Computed values

crystal, symmetry, functional, spectral width of the indefinite-permittivity range [eV], average interband dielectric loss factor ε″ over the 800–2500 nm band
In2AuAg3, #65, r²SCAN, 0.00, 30
Ga4PdRh2La, #166, r²SCAN, 0.00, 34
Sn2Ga2MgBa, #164, r²SCAN, 0.00, 39
Cu2NiLa, #160, r²SCAN, 0.00, 41
Al5Cu12Y2, #166, r²SCAN, 0.00, 57
MnRhAu2, P4/mmm, r²SCAN, 0.00, 34
Al4Pd2Y3, #12, r²SCAN, 0.00, 45